crystal	space group	observed	theory	remark	result
Hf2IrZn	Fm-3m	-	r2SCAN	-	net magnetic moment μ 0.00 μB per atom
Au(111) contact to 1L-BiOI	-	-	r2SCAN+rVV10	-	energy per unit area to separate the interface into unrelaxed slabs 0.434 J m⁻²; interlayer spacing at the contact 3.16 Å; WF of the contact 5.27 eV; vacuum level (VL) shift due to the added sheet -0.750 eV
La$_{2}$Zr$_{2}$O$_{7}$(110) on a SiC(110) (F$\bar{4}$3m) substrate	-	-	r2SCAN+rVV10	-	work of separation (WoS) 1.40 J m⁻²; shortest interatomic distance across the interface 1.67 Å; potential step due to the interface dipole -1.46 eV
YFeO$_{3}$(100) covered by LiTa$_{3}$O$_{8}$(110)	-	-	r2SCAN+rVV10 with HSE06 band edges	-	E$_{v}$(film) - E$_{v}$(substrate) -1.35 eV; E$_{c}$(film) - E$_{c}$(substrate) -0.0780 eV
PbO(100) contacted by In(101)	-	In on PbO: Schottky barrier for electrons 0.93 eV (300 K, n-type, highest reported value)	r2SCAN+rVV10 with HSE06 band edges	this method failed a lab check: a barrier's change between two metals on one substrate	φ$_{Bn}$ 0.881 eV; φ$_{Bp}$ 2.02 eV
monolayer TeO$_{2}$ stacked on monolayer HfS$_{2}$	-	-	r2SCAN+rVV10	-	adhesion energy 14.5 meV/Å^2; d$_{int}$ 3.05 Å; interface dipole barrier -0.0731 eV
SiSn (12.5% Sn)–SiGe (6.25% Ge) heterointerface, strained to Si (001)	-	-	HSE06+SOC	-	E$_{c}$(second layer) - E$_{c}$(first layer) 0.0494 eV; E$_{v}$(first layer) - E$_{v}$(second layer) 0.424 eV; calculated bandgap of the first layer 0.600 eV; calculated bandgap of the second layer 1.07 eV
PtCoO$_{2}$(01$\bar{1}$2) on a BiO$_{2}$(11$\bar{1}$) substrate	-	-	r2SCAN+rVV10	this method failed a lab check: work of separation	work of separation (WoS) 1.23 J m⁻²
trigonal magnesium iodide (01-11)/tetragonal potassium tetrachloroplatinate (111) junction, lattice match 2	-	-	r2SCAN+rVV10	-	work of separation (WoS) 0.301 J m⁻²; shortest interatomic distance across the interface 2.54 Å; potential step due to the interface dipole 0.319 eV
CaS(100) contacted by tetragonal MoO$_{2}$(100)	-	-	r2SCAN+rVV10 with HSE06 band edges	this method failed a lab check: a barrier's change between two metals on one substrate	φ$_{Bn}$ 2.54 eV; φ$_{Bp}$ 0.856 eV
MgO(100) on a Pb$_{2}$OClF(010) substrate	-	-	r2SCAN+rVV10	-	work of separation (WoS) 0.292 J m⁻²; shortest interatomic distance across the interface 2.70 Å; potential step due to the interface dipole -0.124 eV
P-6m2 WC(10-10) on Ia-3 In2O3(110)	-	-	r2SCAN+rVV10	-	shortest interatomic distance across the interface 1.38 Å; potential step due to the interface dipole 1.29 eV
Ta$_{2}$N$_{3}$Cl	C2/m	-	r2SCAN	-	mass per unit volume 7.64 g/cc; decomposition energy (negative if stable) 86 meV/atom; crystal binding energy relative to isolated atoms 6.51 eV atom⁻¹
CaCdHf2O6	R-3	-	r2SCAN	-	mass per unit volume 7.55 g/cc; decomposition energy (negative if stable) 25 meV/atom; crystal binding energy relative to isolated atoms 6.49 eV atom⁻¹
Co$_{2}$Si(101) on a BAs(110) substrate	-	-	r2SCAN+rVV10	-	shortest interatomic distance across the interface 1.82 Å; potential step due to the interface dipole 0.0299 eV
ZnO/Mg0.125Cd0.25Zn0.625O on Cd0.25Zn0.75O(0001)	-	-	HSE06+SOC	this method failed a lab check: barrier for holes	E$_{v}$(first layer) - E$_{v}$(second layer) -0.0661 eV